Computed values

a-HfO2 with a surface OH coverage of 6.7 per nm², (cyclopentadienyl)tris(dimethylamido)hafnium adsorbed on a full inhibitor layer of benzenethiol (bound by PhSH + OH* → C6H5S* + H2O; 4.2 per nm²), less one molecule per cell,, surface cell area 1.19 nm²
functional: ωB97M-V//r2SCAN+rVV10
remark: not checked against measurements; one patch of a glass that a learned potential made
adsorption energy of the intact molecule, negative when bound: -1.09 eV

S at the Σ5 (001) twist GB in fcc Cu, one segregated atom for every 0.64 nm² of boundary
functional: r²SCAN
remark: only its sign was checked against measurements
Rice-Wang embrittlement energy per solute atom, signed negative for embrittlers and positive for cohesion enhancers, solute at its lowest-energy site on either fracture surface: -2.12 eV
change in work of separation per unit area (solute at its most stable site on either fracture surface): -0.53 J/m²

scission of surface-bound Ir(CH2CHCH2)(CO) into surface-bound Ir(CO) and CH2CHCH2 on Ir(111)
functional: optB88-vdW//rev-vdW-DF2
remark: this method puts whole depositions too far uphill
reaction energy for separately adsorbed reactants and products: 0.28 eV

amorphous TiO2 with 4.1 OH per nm², reaction Hf(NMe2)4 → Hf(NMe2)3* + NMe2* (Hf(NMe2)4 = tetrakis(dimethylamido)hafnium), 1.46 nm² cell, gas at 10 Pa
functional: transition-state theory on HSE06-D3(BJ)//r2SCAN+rVV10
remark: r2SCAN+rVV10 missed its lab check on sticking probabilities; one patch of a glass that a learned potential made; the product can fall back, so it assumes a further step that takes 1 s; with estimated vibrations
log10 of the net rate per site in s⁻¹ at 150 °C, for this reaction in the absence of competing ones: -6.8
log10 of the net rate per site in s⁻¹ at 250 °C, for this reaction in the absence of competing ones: -5.2
log10 of the net rate per site in s⁻¹ at 350 °C, for this reaction in the absence of competing ones: -6.0
log10 of the net rate per site in s⁻¹ at 450 °C, for this reaction in the absence of competing ones: -7.8

alpha-alumina, substitutional C impurity at the O site complexed with a substitutional Ca impurity at the Al site, charge +1, C1 symmetry, local vibrational mode: the highest of 2
functional: r²SCAN
KE(defect C)/KE(mode): 0.71
modal KE fraction (O neighbour, 1.50 Å from defect C): 0.08
modal KE fraction (Al neighbour, 1.93 Å from defect C): 0.06
modal KE fraction (Al neighbour, 1.92 Å from defect C): 0.06
modal KE fraction (O neighbour, 1.56 Å from defect C): 0.04
vibration angle of the defect's C atom with respect to the c-axis: 25 degrees

third transition state for Si–N bond cleavage by aqueous HCl in the silicon nitride cluster model SiF3-NHSiH3, 3 further explicit waters, etchant at 1 mol/L, its parts already together, associative path; at this point: Si-Cl forms and Si-N breaks
functional: ωB97M-V/SMD//B3LYP-D4
central Si atomic charge (IAO): 2.04 e
leaving-nitrogen IAO charge: -1.05 e
Wiberg bond index of the forming Si–Cl bond: 0.26

gas-phase DEA channel SnCl(OH) + e⁻ → SnCl + OH⁻
functional: B2GP-PLYP-D3(BJ)//ωB97X-D3(BJ)
remark: not checked against measurements
Eth (thermochemical, 0 K): 2.26 eV

rock-salt titanium nitride (Fm-3m), substitutional Mo impurity at the Ti site
functional: GGA-PBEsol
remark: not checked against measurements
isotropic elastic dipole (positive for lattice expansion): 1.9 eV